{"formula": "gaseous SbO2(OH)⁺", "case": "doublet, cation of: hydroxodioxoantimony", "xc": "ωB97X-D3(BJ)", "Hirshfeld charge of the antimony atom [e]": 1.19, "Hirshfeld charge of the least positive terminal O on the central Sb [e]": -0.23, "max q_Hirshfeld(terminal O on central Sb) [e]": 0.00, "Hirshfeld charge of the hydroxo ligand [e]": 0.05, "Hirshfeld spin on Sb": 0.04, "minimum spin population (Hirshfeld) of a terminal oxygen atom bound to the central antimony": -0.02}
{"formula": "gaseous Sb(iPr)Cl2⁺", "case": "doublet, cation of: dichloro(isopropyl)antimony", "xc": "ωB97X-D3(BJ)", "Hirshfeld charge of the antimony atom [e]": 0.66, "net Hirshfeld charge on the isopropyl fragment [e]": 0.41, "charge on each chlorine atom by Hirshfeld partitioning [e]": -0.04, "Hirshfeld spin on Sb": 0.40, "Hirshfeld spin population on the isopropyl ligand": 0.48, "Hirshfeld spin on each Cl": 0.06}
{"formula": "gaseous SbCl3(NH3)", "case": "name: amminetrichloroantimony", "xc": "ωB97X-D3(BJ)", "Hirshfeld charge of the antimony atom [e]": 0.46, "lowest Cl Hirshfeld atomic charge [e]": -0.24, "Hirshfeld charge of the most positive chlorine atom [e]": -0.19, "Hirshfeld fragment charge of the coordinated ammonia molecule [e]": 0.16}
{"formula": "gaseous SbOF3⁺", "case": "doublet, cation of: trifluorooxoantimony", "xc": "ωB97X-D3(BJ)", "Hirshfeld charge of the antimony atom [e]": 1.24, "Hirshfeld charge of the oxygen atom [e]": 0.02, "charge on each fluorine atom by Hirshfeld partitioning [e]": -0.09, "Hirshfeld spin on Sb": 0.05, "Hirshfeld spin on O": 0.96, "Hirshfeld spin on each F": -0.01}
{"formula": "gaseous SbCl2(OEt)⁺", "case": "doublet, cation of: dichloro(ethoxo)antimony", "xc": "ωB97X-D3(BJ)", "remark": "the ion is at best metastable", "Hirshfeld charge of the antimony atom [e]": 0.73, "charge on each chlorine atom by Hirshfeld partitioning [e]": -0.06, "net charge on the OC2H5 ligand from Hirshfeld population analysis [e]": 0.38, "Hirshfeld spin on Sb": 0.01, "Hirshfeld spin on each Cl": 0.00, "ethoxy group spin population (Hirshfeld)": 0.97}
{"formula": "gaseous SbFBr2", "case": "name: dibromofluoroantimony", "xc": "ωB97X-D3(BJ)", "Hirshfeld charge of the antimony atom [e]": 0.52, "Hirshfeld charge of the fluorine atom [e]": -0.25, "charge on each bromine atom by Hirshfeld partitioning [e]": -0.13}
{"formula": "gaseous Sb(OEt)2⁺", "case": "singlet, cation of: diethoxoantimony", "xc": "ωB97X-D3(BJ)", "Hirshfeld charge of the antimony atom [e]": 0.92, "least positive Hirshfeld charge on one ethoxo ligand [e]": 0.03, "most positive Hirshfeld charge on one ethoxo ligand [e]": 0.06}
{"formula": "gaseous SbCl2(SH)⁺", "case": "doublet, cation of: dichloro(sulfanyl)antimony", "xc": "ωB97X-D3(BJ)", "Hirshfeld charge of the antimony atom [e]": 0.68, "lowest Cl Hirshfeld atomic charge [e]": -0.04, "Hirshfeld charge of the most positive chlorine atom [e]": 0.00, "Hirshfeld charge on the SH ligand [e]": 0.36, "Hirshfeld spin on Sb": 0.00, "minimum stockholder (Hirshfeld) spin population at an individual Cl atom": 0.00}